| Formula | Space group | Case | Method | Result |
|---|---|---|---|---|
| tetragonal BaTiRhP2 | I-4m2 | - | GGA-PBEsol | V/N 20 A^3/atom |
| trigonal Zr3RhNiAuZn3 | P3 | neutral gold antisite on the zinc site (Au_Zn), 27 atoms/cell | WC | electronic density of states near the Fermi level (within about 0.4 eV) 0.663 states/eV per atom |